Simulation summary

Calculations on a neutral N interstitial in HfZrTi4N6 (space group P3m1) (48-atom cell, from the pure elements) with PET-OMAD-S (machine-learned potential) yield an E_f of 4.02 eV.
With DFT-HSE06, we obtain for a (010)-oriented slab of SrAu₂AgGe (approximately 9 Å in thickness, {100}-oriented in the parent tetragonal frame, tin in place of the outermost germanium) a calculated band gap of 0.00 eV.
With OFR2, we obtain for Hf₆CrSn₂ (space group P-62m, no. 189) a ΔEf of -0.24 eV per atom.
Calculations on molybdenum incorporated on the tungsten sublattice (site 1 of 2) in W₃O₈ (space group P2/c, no. 13) (1 in every 12 substituted) with DFT-HSE06 (remark: doubtful: the cells may be in different spin or electronic states, so their differences needn't come from the stated change) yield a substitution energy E_sub of -2.44 eV.
With r2SCAN+rVV10, we obtain for a neutral O vacancy (site 2 of 7) in CaCrP2O7 (space group P-1) (44-atom cell) (remark: not the ground state) a total spin moment per cell of 16 μB and a maximum local spin moment of 3.301 μB.
Calculations on ω-Ti with DFT-PBEsol yield an electronic density of states near the Fermi level (within about 0.4 eV) of 1.151 states/eV per atom.
Calculations on the (11-20) surface of MgLa2HfO6 (space group R-3) (11.4 Å film) with DFT-PBEsol yield an electron affinity χ of 2.03 eV.
With rVV10, we obtain for CaMgAg₅ (space group I-4m2, no. 119) an electronic density of states near the Fermi level (within about 0.4 eV) of 0.372 states/eV per atom.
With DFT-r2SCAN, we obtain for sodium incorporated on the magnesium sublattice (site 1 of 2) in CsMgH₃ (space group R-3m, no. 166) (x_Na = 8.33%) an a-axis lattice constant of 6.233 Å, a unit cell dimension c of 22.52 Å, a ⟨d⟩ from the doped site to its 6 NNs of 2.223 Å and a change in average atomic volume of 1.499 %.
With optB88-vdW, we obtain for a sheet of AgAuCl4 (space group C2/c) (1 layer) a valence band maximum below the vacuum level of 6.99 eV.
With DFT-r2SCAN, we obtain for cobalt incorporated on the rhodium sublattice (site 2 of 2) in BaRh₂Si₂ (space group P2₁/c, no. 14) (x_Co = 12.5%) an a-axis lattice constant of 7.883 Å, a b-axis length of 6.679 Å, a unit cell dimension c of 7.647 Å, a ⟨d⟩ from the doped site to its 4 NNs of 2.259 Å and a change in average atomic volume of -1.583 %.
Calculations on molybdenum incorporated on the tin sublattice in kesterite Cu₂ZnSnS₄ (1 in every 5 substituted) with DFT-PBEsol yield a calculated E_LUMO − E_HOMO of 0.026 eV and a calculated width of the largest electronic gap close to EF of 0.214 eV.
With DFT-PBEsol, we obtain for a neutral lithium vacancy in Na₂Li₂HfO₄ (space group C2/m, no. 12) (27-atom cell, chemical potentials of the pure elements) an E_f of 4.34 eV.
With DFT-r2SCAN, we obtain for Cs2U2O6BrCl (space group Pm) a static εr of 9.6.
Calculations on FeNiGe (space group P-62m) with mBEEF yield a calculated band gap of 0.00 eV.
Calculations on vanadium incorporated on the gold sublattice in β-Ti₃Au (space group Pm-3n, no. 223) (1 in every 8 substituted) with PET-OMAD-S (machine-learned potential) yield a substitution energy E_sub of 1.86 eV.
With DFT-r2SCAN, we obtain for the (101) surface plane of WIr₅Al₄ (space group P4/mmm, no. 123) (thickness t = 11.4 Å) a calculated band gap of 0.00 eV.
With HISS, we obtain for cadmium incorporated on the indium sublattice (site 1 of 2) in ScInO₃ (space group R3, no. 146) (1 in every 8 substituted) a calculated width of the largest electronic gap close to EF of 4.562 eV, a calculated E_LUMO − E_HOMO of 0.000 eV, a total spin moment per cell of 1 μB and a maximum local spin moment of 0.156 μB.
With HISS, we obtain for the (010) surface plane of CdZnSeTe (space group Cc, no. 9) (thickness t = 8.6 Å) a valence band maximum below the vacuum level of 6.28 eV.
Calculations on a neutral Pt vacancy (next to 5 Al and 3 Ni) in Pt2NiAl3 (space group R3m) (24-atom cell, from the pure elements) with DFT-r2SCAN yield an E_f of 3.06 eV.
With MS0, we obtain for a neutral aluminum vacancy in Cd₄Al₆O₁₂S (space group I-43m, no. 217) (46-atom cell, chemical potentials of the pure elements) (remark: doubtful: it includes the strain energy of another functional's geometry) an E_f of 12.84 eV.
Calculations on a neutral tin vacancy in FeCoSn₄ (space group I422, no. 97) (supercell size: 24 atoms) with DFT-HSE06 (remark: doubtful) yield a total spin moment per cell of 16.78 μB.
With DFT-HSE06, we obtain for a neutral Sn-on-Te antisite in In2SnTe (space group I-42d) (32-atom cell, from the pure elements) (remark: doubtful: it includes the strain energy of another functional's geometry) an E_f of 1.87 eV.
With DFT-PBEsol, we obtain for germanium incorporated on the phosphorus sublattice (8-fold site) in CsZn₄P₃ (space group P4/mmm, no. 123) (1 in every 12 substituted) a substitution energy E_sub of 0.86 eV.